- tetragonal LaFeSi in P4/nmm, #129: r²SCAN+rVV10 density 6.06 g/cm³, energy above the convex hull of competing phases 67 meV atom⁻¹, E_coh 5.14 eV atom⁻¹, DOS at E_F 0.73 per eV per atom